{"compound": "MgHg2ZnSe4", "space_group": "I-4", "system": "temperature: 300", "method": "Boltzmann equation in the hybrid HSE06", "mean lattice thermal conductivity at 300 K by the Boltzmann equation in HSE06 [W/(m K)]": 1.31, "lattice thermal conductivity in its worst direction at 300 K by the Boltzmann equation in HSE06 [W/(m K)]": 1.29, "ratio of the best direction's lattice thermal conductivity to the worst's at 300 K by the Boltzmann equation in HSE06": 1.06, "mean width of the phonons, as a share of their frequency, at 300 K by the Boltzmann equation in HSE06 [%]": 4.00, "share of the lattice thermal conductivity that is tunnelling between modes at 300 K by the Boltzmann equation in HSE06 [%]": 7.00}
{"compound": "Ca6HfO8", "space_group": "Fm-3m", "system": "temperature: 300", "method": "Boltzmann equation in the hybrid HSE06", "mean lattice thermal conductivity at 300 K by the Boltzmann equation in HSE06 [W/(m K)]": 6.86, "lattice thermal conductivity in its worst direction at 300 K by the Boltzmann equation in HSE06 [W/(m K)]": 6.86, "ratio of the best direction's lattice thermal conductivity to the worst's at 300 K by the Boltzmann equation in HSE06": 1.00, "mean width of the phonons, as a share of their frequency, at 300 K by the Boltzmann equation in HSE06 [%]": 1.88, "share of the lattice thermal conductivity that is tunnelling between modes at 300 K by the Boltzmann equation in HSE06 [%]": 5.41}
{"compound": "LaEuAlO4", "space_group": "I4mm", "system": "temperature: 300", "method": "Boltzmann equation in the hybrid HSE06", "remark": "without scattering by spins", "mean lattice thermal conductivity at 300 K by the Boltzmann equation in HSE06 [W/(m K)]": 8.89, "lattice thermal conductivity in HSE06 at 300 K in the worst direction [W/(m K)]": 7.60, "ratio of the lattice thermal conductivity in HSE06 at 300 K in the best direction to that in the worst": 1.26}
{"compound": "MgGeTeO6", "space_group": "P42nm", "system": "temperature: 300", "method": "Boltzmann equation in the hybrid HSE06", "mean lattice thermal conductivity at 300 K by the Boltzmann equation in HSE06 [W/(m K)]": 23.32, "lattice thermal conductivity in its worst direction at 300 K by the Boltzmann equation in HSE06 [W/(m K)]": 21.82, "ratio of the best direction's lattice thermal conductivity to the worst's at 300 K by the Boltzmann equation in HSE06": 1.21, "mean width of the phonons, as a share of their frequency, at 300 K by the Boltzmann equation in HSE06 [%]": 0.83, "share of the lattice thermal conductivity that is tunnelling between modes at 300 K by the Boltzmann equation in HSE06 [%]": 1.49}